Computed values

## Cl6 Hg1 Tl1 U1 (P-31c)
r2SCAN+rVV10 results
sizes of spin moments (with spin-orbit coupling, U): 1.04 μB

## Co2Ni3Pt2 (C2/m)
r2SCAN meta-GGA results
sizes of spin moments (with spin-orbit coupling, Co): 2.09 μB
sizes of spin moments (with spin-orbit coupling, Ni): 0.83 μB
sizes of spin moments (with spin-orbit coupling, Pt): 0.37 μB
net spin moment (with spin-orbit coupling): 6.92 μB per formula unit

## BaCoOsO6 (P312)
r2SCAN+U results
sizes of spin moments (with spin-orbit coupling, Os): 0.39 μB

## Pa1 Pu1 S4 Tl2 (P2/m)
r2SCAN+rVV10 results
sizes of spin moments (with spin-orbit coupling, Pa): 0.92 μB
sizes of spin moments (with spin-orbit coupling, Pu): 4.73 μB

## F6 Ge1 Pu1 (Fm-3m)
r2SCAN meta-GGA results
sizes of spin moments (with spin-orbit coupling, Pu): 3.40 μB

## Mn1 Rb1 Te3 Y1 (Cmcm)
r2SCAN+rVV10 results
sizes of spin moments (with spin-orbit coupling, Mn): 4.25 μB

## Na1 Rb3 Te6 U2 (C2/m)
r2SCAN+rVV10 results
sizes of spin moments (with spin-orbit coupling, U): 2.08 μB
net spin moment (with spin-orbit coupling): 3.83 μB per formula unit

## F6 Pu1 Sc1 (Fm-3m)
r2SCAN meta-GGA results
sizes of spin moments (with spin-orbit coupling, Pu): 4.23 μB
net spin moment (with spin-orbit coupling): 4.85 μB per formula unit